Calculated properties

| crystal | symmetry | theory | calculated bandgap [eV] |
|---|---|---|---|
| Ba6Au2O | P2_1/c, monoclinic | hybrid DFT (HSE06) | 0.0 |
| antifluorite K2Se | Fm-3m | hybrid DFT (HSE06) | 3.1 |
| Na4MnTeO6 | C2, monoclinic | hybrid DFT (HSE06) | 2.7 |
| Sc3Hf4NbN8 | R-3m, rhombohedral | hybrid DFT (HSE06) | 0.0 |